A neutral F vacancy (site 1 of 3) in CuZnF5 in C2/c (28-atom cell) was studied in HSE12 (remark: not the ground state), where its calculated electronic gap between occupied and empty levels equals 0.000 eV, its net spin magnetisation per cell equals 5 μB and its maximum spin magnetic moment on a single atom equals 1.362 μB.
A (110) slab of Sr₂Ir intermetallic (thickness ≈ 8 Å, Co substituted for the outermost Ir) was studied in HSE06 hybrid DFT, where its calculated band-gap energy equals 0.00 eV.
Within HSEsol, v_{Te}× (site 3 of 9) in a sheet of Bi₂Sc₂Sb₂Te₉ (30 atoms per supercell) (remark: doubtful) is found to have a VBM depth below vacuum of 5.11 eV.
The (112̄0) facet of LaHg₂ intermetallic in P6/mmm, #191 (12.5 Å thick) was studied in rev-vdW-DF2, where its D(E) averaged from about 0.2 eV below to about 0.2 eV above EF equals 0.847 states/eV per atom.
Within DFT (PBEsol), the (100) facet of HgAg₂GeTe₄ in I4̄2m, #121 (12.7 Å thick) is found to have a VBM depth below vacuum of 5.41 eV.
Within PET-OMAD-S (machine-learned potential), CdHgMg4S4Se2 in Pm is found to have an arithmetic mean of the Voigt and Reuss shear moduli of 15.69 GPa, an isotropic Young's modulus in the Voigt–Reuss–Hill (VRH) scheme of 42.84 GPa, a maximum zone-centre phonon frequency ω_max of the modelled cell of 333.8 cm⁻¹, a ΔH_mix relative to HgMg₂S₂Se (R3m) and CdMg₂S₂Se (R3m) of 0.353 meV/atom, a Voigt-Reuss-Hill Poisson ratio ν_VRH of 0.365 and an isotropic aggregate VP of 4.330 km/s.
The (112̄0) facet of Zr₂Pd₃NiAl₂ intermetallic in P3m1, #156 (6.3 Å thick) was studied in MACE-MPA-0 (machine-learned potential), where its surface energy γ equals 1.59 J m-2.
Within r2SCAN meta-GGA, the (112̄0) facet of titanium platinum nickel silicide (Ti₃Pt₂NiSi₃) in P3m1, #156 (8.1 Å thick) is found to have a VBM depth below vacuum of 4.22 eV.
The (101̄0) facet of Ba₆Pt₂Au intermetallic in P3̄1m, #162 (6.8 Å thick) was studied in WC, where its calculated band-gap energy equals 0.00 eV.
Within HSE06 hybrid DFT, the (100) facet of calcium zirconium oxide (Ca₂ZrO₄) in Pbam, #55 (11.4 Å thick) is found to have a calculated band-gap energy of 3.80 eV.
Within DFT (PBEsol), Pb₄SSeTe₂ in C2/m, #12 (remark: doubtful) is found to have an orientationally averaged effective hole mass (harmonic average) of 0.106 m0.
Within HSE06 hybrid DFT, Pt₄Cu₃Al intermetallic in C2/m, #12 is found to have a D(E) averaged from about 0.2 eV below to about 0.2 eV above EF of 0.297 states/eV per atom.